DFT results

crystal  theory  remark  result
cubic Fe(110) deposited on monoclinic LuNbO4(22-1)  r²SCAN+rVV10  this method failed a lab check: work of separation  separation work 1.63 J m-2
hexagonal WN(0001) deposited on rhombohedral Ga2O3(0001)  r²SCAN+rVV10  this method failed a lab check: work of separation  separation work 2.77 J m-2
rhombohedral Ba2BiSbO6(10-14) deposited on tetragonal CdZnTe2(112) [zincblende (110)]  r²SCAN+rVV10  -  separation work 0.53 J m-2; closest atomic contact across the interface 1.96 Å; interface dipole -1.10 eV
TiN(001) on ZrN(001) (rock salt structure)  r²SCAN+rVV10  -  ideal work of separation (W_sep) 1.40 J m-2; work of adhesion (capped at twice the metal surface energy) 1.40 J m-2; angle of contact 102 °; interface distance d_int 2.52 Å
rhombohedral BaTiO3(11-20) deposited on cubic CeO2(110)  r²SCAN+rVV10  -  separation work 1.51 J m-2; closest atomic contact across the interface 2.27 Å; interface dipole 1.13 eV
P6/mmm TaB2(10-12) on I4/mmm Ba2ZrS4(001)  r²SCAN+rVV10  this method failed a lab check: work of separation  separation work 1.60 J m-2
Cu(001) on SnO2(110) (rutile structure)  r²SCAN+rVV10  this method failed a lab check: a work of adhesion's change between two substrates  ideal work of separation (W_sep) 1.78 J m-2; work of adhesion (capped at twice the metal surface energy) 1.78 J m-2; angle of contact 97 °
Fm-3m Li3Sb(111) on I4122 CdAs2(100)  r²SCAN+rVV10  -  separation work 0.97 J m-2; closest atomic contact across the interface 2.55 Å; interface dipole -0.63 eV
I-42d CuInSe2(110) on R-3m KErTe2(10-11)  r²SCAN+rVV10  -  separation work 0.39 J m-2; closest atomic contact across the interface 2.57 Å; interface dipole 1.16 eV
tetragonal Sr3Ti2O7(001) deposited on cubic BaTe(100)  r²SCAN+rVV10  -  separation work 0.45 J m-2; closest atomic contact across the interface 2.68 Å; interface dipole -0.95 eV
cubic CaSe(100) deposited on rhombohedral GaBO3(10-11)  r²SCAN+rVV10  -  separation work 0.72 J m-2; closest atomic contact across the interface 2.11 Å; interface dipole -0.67 eV
cubic BaF2(110) deposited on cubic InP(110)  r²SCAN+rVV10  -  separation work 0.67 J m-2; closest atomic contact across the interface 2.23 Å; interface dipole -2.70 eV